Simulation summary

According to LAK on r2SCAN geometries, an O atom (bonded to 2 In and 1 Ga; 3.20 Å from the defect) at an O vacancy holding one H (charge +1; as H on metal; the missing O was bonded to 3 In; nearest metals In at 2.0 Å, In at 2.2 Å, In at 2.3 Å, Ga at 3.2 Å and Zn at 3.6 Å) in low-density non-crystalline InGaZnO₄ (mass density 4.75 g/cm³) (remark: such values missed their lab check; a learned potential made the glass) has a C_Q(¹⁷O) of 4.32 MHz.